First-principles data

At the DFT (r2SCAN) level, an extra Mo atom in amorphous TeO2 (charge +5, mean over cells' lowest sites) (remark: this method missed its lab check; a learned potential made the glass) shows a distance from Mo to its nearest atom of 1.73 Å. According to DFT (r2SCAN), an excess Mo atom in non-crystalline Sc2O3 (for q = +6, averaged over cells with only the lowest-energy site of each counted) (remark: this method missed its lab check; a learned potential made the glass) has a distance from Mo to its nearest atom of 1.85 Å. At the DFT (r2SCAN) level, a single Mo interstitial in densified amorphous SiO2 (for q = +1, averaged over cells with only the lowest-energy site of each counted) (remark: this method missed its lab check; the glass is a bond-switching model) shows a distance from Mo to its nearest atom of 2.08 Å.